Calculated properties

DFT (r2SCAN) run on Ge2Sn3 in R3m, ε_biax = +1.5% in the (0001) plane (remark: without LO-TO splitting) finished: highest zone-center phonon = 224 cm⁻¹
DFT (PBEsol) run on CaAl2ZrO6 in R3 finished: lowest optical phonon at the zone centre (negative if imaginary) = 166.0 cm⁻¹, mean electronic relative permittivity = 4.164, long-wavelength refractive index (mean over directions) = 2.041, birefringence (extraordinary less ordinary index) = -0.069
DFT (r2SCAN) run on HIrSSe in R3m finished: hole mass (harmonic mean over directions) = 1.062 m_e
WC run on TlAsTe2 in R3m (remark: doubtful: the gap is so narrow that the bands may be crossed or inverted) finished: computed smallest direct gap = 0.364 eV